DFT results

- pristine Pt(111), ordered monolayer of the carboxylic acid C9H18O2 (R-COOH → RCOO* + ½ H2, R = octyl), 3.75 molecules/nm², 1 per cell: rev-vdW-DF2 (remark: this kind of calculation missed its lab check; such changes were mostly too negative) ΔΦ -1.84 eV
- Ga₂O₃ in the amorphous state, Ga atom (neighbours O at 1.85, 1.87, 1.88 and 1.88 Å; nearest metal Ga at 2.81 Å; 3.2 Å from the defect) at an O vacancy holding one H (charge 0; as H on metal; the missing O was bonded to 3 Ga; nearest metals Ga at 1.9 Å, Ga at 2.2 Å, Ga at 2.3 Å, Ga at 3.0 Å and Ga at 3.5 Å): LAK on r2SCAN geometries (remark: not checked against measurements; a learned potential made the glass; the isotropic part lacks core polarization; this form is never the stable one in HSE06) isotropic average Tr(A)/3 of the ⁶⁹Ga hyperfine tensor 23.1 MHz, principal hyperfine parameter Aii(⁶⁹Ga), smallest by absolute value 19.7 MHz, intermediate-magnitude principal component of the gallium-69 hyperfine interaction 20.3 MHz, principal ⁶⁹Ga hyperfine coupling constant of largest magnitude 29.1 MHz
- Ca and Zr co-doped wurtzite GaN (16.7% and 16.7% of cation sites, respectively), Ga₃₂Ca₈Zr₈N₄₈ SQS (one configuration), (0001) film strained biaxially by 0%, homogeneous +P to -P or reverse switching through the layered hexagonal structure: r2SCAN+rVV10 (remark: not checked against measurements) energy barrier to polarisation reversal, ΔEb 328.2 meV per formula unit, reaction energy of polarization switching, E_final − E_initial, without dopant rearrangement -3.9 meV per formula unit, Psp (half the switching charge along c) 113.0 μC/cm²
- Ti diffusion along the Σ11 (332)[1-10] symmetric tilt grain boundary in bcc Mo: RPBE (remark: the same calculation in r2SCAN missed its lab check) relative stability of substitutional Ti (energy above the lowest-energy Ti state there) 0.00 eV, energy difference between the substitutional Ti–vacancy pair on Mo sites and the most stable state of Ti there 1.56 eV, ΔE of the Ti interstitial or interstitialcy vs. the most stable Ti configuration there 2.04 eV
- amorphous HfO2 on amorphous In3GaZn2O8, Zn atom (bonded to 4 O at 1.91 to 2.07 Å; 2.1 Å from the defect's centre; 5.4 Å into the amorphous In3GaZn2O8 from the interface) at an O vacancy (charge 0; 4.0 Å into the amorphous In3GaZn2O8 from the interface) in a stack: PBEsol ΔSCF on HSE06 geometries (remark: atoms' shifts narrowly missed their lab check; one small model of the interface; includes a wider rearrangement of the stack; atoms move off their sites; the defect has rebonded away from its first site) ΔEB(Zn 2p) referenced to the average line position inside the a-In₃GaZn₂O₈ layer without the defect 0.28 eV, Zn 2p initial-state shift with respect to the average binding energy in the interior of the amorphous In₃GaZn₂O₈ without the defect 0.42 eV, core-hole relaxation contribution to the Zn 2p chemical shift vs. the defect-free a-In₃GaZn₂O₈ interior average -0.14 eV
- α-cristobalite SiO2(101) with 4.9 single silanols per nm², band of the symmetric C-H stretch of CH3 bonded to Mo (one mode per cell) at the reacting site after the step O-MoCl4* + AlMe3 → O-MoMeCl3* + AlMe2Cl (earlier: MoCl5 binds at O-H and loses Cl as HCl), 1.6 nm² cell: DFT-PBEsol (remark: such values missed their lab check in r2SCAN+rVV10; the product may have lower forms) harmonic vibrational frequency 2922 1/cm
- H elimination from adsorbed SiHCl₃ to adsorbed SiCl₃ on Si-terminated PtSi(011) (lattice axes b < a < c) carrying 17.7 Pt/nm², in-plane cell area 1.58 nm²: r2SCAN+rVV10//rev-vdW-DF2 (remark: the same calculation in rev-vdW-DF2 missed its lab check on clean surfaces' barriers; an adsorbed state may be short-lived; it may split as it lands; the saddle is mainly another motion than the bond's breaking) forward activation barrier from the adsorbed reactant 0.02 eV
- Si0.5Ge0.5(100)-(2×1), with one Cl on each dimer atom, surface Cl atom (bonded to Al of the adsorbate; 2.4 Å above the adsorbate-free surface's top heavy atom) beside reacted AlMe2(OiPr) (split into C4H10AlClO (with Cl from the slab, with no bond to the surface) and CH3 (on Ge)), coverage 0.82 per nm²: HSE06 ΔSCF on r2SCAN+rVV10 geometries (remark: its lab check passed, but had no case like this; one random arrangement of the alloy; other products may be lower) binding energy Eb of the chlorine 2p3/2 level with respect to the vacuum level of the surface without adsorbates (calibrated to one measured line) 204.44 eV